DFT results

Within DFT (r2SCAN), polar o-HfO2 with 6.25% of the cations replaced by Sn ((111) thin film, in-plane biaxial strain -2%, one Hf30Sn2O64 quasirandom supercell, homogeneous ferroelectric switching along the polar/spacer layer-exchange path) (remark: the same calculation in r2SCAN+rVV10 missed its lab check; another path to the same state is lower; real films switch at far lower fields) is found to have a forward intrinsic coercive field (maximum-slope estimate from the switching path) of 11.1 MV/cm and a backward intrinsic coercive field (maximum-slope estimate from the switching path) of 11.1 MV/cm.
Within DFT-PBEsol, vacancy-compensated Gd-doped Pca2₁ Hf0.75Zr0.25O2, Gd on 12.5% of cation sites and vacancies on 3.12% of O sites (stress-free, one SQS (Hf21Zr7Gd4O62), homogeneous switching, polar layers become spacers and spacers become polar) (remark: the same calculation in r2SCAN+rVV10 missed its lab check; real films switch at far lower fields) is found to have a forward intrinsic coercive field (maximum-slope estimate from the switching path) of 8.2 MV/cm and a backward intrinsic coercive field (maximum-slope estimate from the switching path) of 1.1 MV/cm.
Within DFT-PBEsol, polar orthorhombic (Pca21) ZrO2 with Al on 12.5% of the cation sites and compensating vacancies on 3.12% of the O sites, with the dopants clustered on neighbouring sites (stress-free, Zr28Al4O62 cell, uniform polarization reversal with the polar and spacer layers swapping roles) (remark: the same calculation in r2SCAN+rVV10 missed its lab check; real films switch at far lower fields) is found to have a forward intrinsic coercive field (maximum-slope estimate from the switching path) of 6.0 MV/cm and a backward intrinsic coercive field (maximum-slope estimate from the switching path) of 5.7 MV/cm.
polar orthorhombic (Pca21) ZrO2 with Be on 3.12% of the cation sites and compensating vacancies on 1.56% of the O sites ((111) film at 0% biaxial strain, one quasi-random Zr31BeO63 cell, uniform polarization reversal through the tetragonal structure) was studied in r2SCAN+rVV10 (remark: this method missed its lab check; real films switch at far lower fields), where its forward intrinsic coercive field (maximum-slope estimate from the switching path) equals 7.1 MV/cm and its backward intrinsic coercive field (maximum-slope estimate from the switching path) equals 15.6 MV/cm.
Within DFT (LDA), polar orthorhombic (Pca21) HfO2 with Ti on 12.5% of the cation sites ((111) film at -2% biaxial strain, one quasi-random Hf28Ti4O64 cell, uniform polarization reversal through the tetragonal structure) (remark: the same calculation in r2SCAN+rVV10 missed its lab check; the tetragonal structure is distorted; real films switch at far lower fields) is found to have a forward intrinsic coercive field (maximum-slope estimate from the switching path) of 14.3 MV/cm and a backward intrinsic coercive field (maximum-slope estimate from the switching path) of 12.3 MV/cm.
Within DFT-PBEsol, polar o-ZrO2 co-doped with cation-site V (3.12%) and anion-site N (1.56%) (no applied stress, one quasirandom Zr31VO63N supercell, single-domain homogeneous reversal, Pbcm-mediated, O crossing from one side of the cation planes to the other) (remark: the same calculation in r2SCAN+rVV10 missed its lab check; real films switch at far lower fields) is found to have a forward intrinsic coercive field (maximum-slope estimate from the switching path) of 13.4 MV/cm and a backward intrinsic coercive field (maximum-slope estimate from the switching path) of 13.5 MV/cm.
Within DFT-PBEsol, Hf-substituted wurtzite ZnO (cation-site fraction 2.08%) with compensating cation vacancies (cation-site fraction 2.08%) (zero pressure, single Zn46HfO48 SQS realization, uniform (no nucleation or domain walls) switching through the layered hexagonal structure) (remark: the same calculation in r2SCAN+rVV10 missed its lab check; real films switch at far lower fields) is found to have a forward intrinsic coercive field (maximum-slope estimate from the switching path) of 13.9 MV/cm and a backward intrinsic coercive field (maximum-slope estimate from the switching path) of 14.3 MV/cm.
wurtzite-type GaN with strontium substituted on 12.5% and hafnium on 12.5% of the cation sites (zero pressure, single Ga36Sr6Hf6N48 SQS realization, uniform (no nucleation or domain walls) switching through the layered hexagonal structure) was studied in DFT-PBEsol (remark: the same calculation in r2SCAN+rVV10 missed its lab check; real films switch at far lower fields), where its forward intrinsic coercive field (maximum-slope estimate from the switching path) equals 27.3 MV/cm and its backward intrinsic coercive field (maximum-slope estimate from the switching path) equals 26.6 MV/cm.
Within DFT (r2SCAN), HfO2:(Sr,W) in the polar Pca2₁ phase, on 6.25% and 6.25% of cation sites respectively (stress-free, one SQS (Hf28Sr2W2O64), homogeneous switching, polar layers become spacers and spacers become polar) (remark: the same calculation in r2SCAN+rVV10 missed its lab check; another path to the same state is lower; real films switch at far lower fields) is found to have a forward intrinsic coercive field (maximum-slope estimate from the switching path) of 11.7 MV/cm and a backward intrinsic coercive field (maximum-slope estimate from the switching path) of 9.0 MV/cm.
polar orthorhombic (Pca21) ZrO2 with Al on 6.25% of the cation sites, Si on 3.12% of the cation sites and compensating vacancies on 1.56% of the O sites (stress-free, one quasi-random Zr29Al2SiO63 cell, uniform polarization reversal with oxygen crossing the cation planes, through Pbcm) was studied in DFT (LDA) (remark: the same calculation in r2SCAN+rVV10 missed its lab check; the polar phase is strongly distorted; real films switch at far lower fields), where its forward intrinsic coercive field (maximum-slope estimate from the switching path) equals 14.9 MV/cm and its backward intrinsic coercive field (maximum-slope estimate from the switching path) equals 30.1 MV/cm.
wurtzite ZnO with Be on 25% of the cation sites ((0001) film at +1% biaxial strain, one quasi-random Zn36Be12O48 cell, uniform polarization reversal through the layered hexagonal structure) was studied in r2SCAN+rVV10 (remark: this method missed its lab check; real films switch at far lower fields), where its forward intrinsic coercive field (maximum-slope estimate from the switching path) equals 27.5 MV/cm and its backward intrinsic coercive field (maximum-slope estimate from the switching path) equals 28.9 MV/cm.
Hf0.5Zr0.5O2, polar orthorhombic Pca21 structure, O sublattice 1.56% vacant with no charge compensation ((111) thin film, in-plane biaxial strain -2%, one Hf16Zr16O63 quasirandom supercell, homogeneous ferroelectric switching along the polar/spacer layer-exchange path) was studied in r2SCAN+rVV10 (remark: this method missed its lab check; real films switch at far lower fields), where its forward intrinsic coercive field (maximum-slope estimate from the switching path) equals 11.3 MV/cm and its backward intrinsic coercive field (maximum-slope estimate from the switching path) equals 8.7 MV/cm.
wurtzite-type AlN with lithium substituted on 4.17% and tantalum on 4.17% of the cation sites (zero pressure, single Al44Li2Ta2N48 SQS realization, uniform (no nucleation or domain walls) switching through the layered hexagonal structure) was studied in DFT (LDA) (remark: the same calculation in r2SCAN+rVV10 missed its lab check; real films switch at far lower fields), where its forward intrinsic coercive field (maximum-slope estimate from the switching path) equals 19.3 MV/cm and its backward intrinsic coercive field (maximum-slope estimate from the switching path) equals 18.0 MV/cm.
Within DFT (r2SCAN), Hf0.5Zr0.5O2:(Mg,W) in the polar Pca2₁ phase, on 3.12% and 3.12% of cation sites respectively (stress-free, one SQS (Hf15Zr15MgWO64), homogeneous switching, polar layers become spacers and spacers become polar) (remark: the same calculation in r2SCAN+rVV10 missed its lab check; another path to the same state is lower; real films switch at far lower fields) is found to have a forward intrinsic coercive field (maximum-slope estimate from the switching path) of 12.2 MV/cm and a backward intrinsic coercive field (maximum-slope estimate from the switching path) of 9.7 MV/cm.
Within DFT-PBEsol, vacancy-compensated Gd-doped Pca2₁ HfO2, Gd on 12.5% of cation sites and vacancies on 3.12% of O sites ((001) film, 0% biaxial strain, Hf28Gd4O62 SQS cell, homogeneous polarization switching via the tetragonal phase) (remark: the same calculation in r2SCAN+rVV10 missed its lab check; real films switch at far lower fields) is found to have a forward intrinsic coercive field (maximum-slope estimate from the switching path) of 9.4 MV/cm and a backward intrinsic coercive field (maximum-slope estimate from the switching path) of 2.2 MV/cm.
Within DFT (r2SCAN), polar o-ZrO2 with 12.5% of the cations replaced by Ti ((001) thin film, in-plane biaxial strain 0%, one Zr28Ti4O64 quasirandom supercell, homogeneous ferroelectric switching along the polar/spacer layer-exchange path) (remark: the same calculation in r2SCAN+rVV10 missed its lab check; real films switch at far lower fields) is found to have a forward intrinsic coercive field (maximum-slope estimate from the switching path) of 5.9 MV/cm and a backward intrinsic coercive field (maximum-slope estimate from the switching path) of 5.2 MV/cm.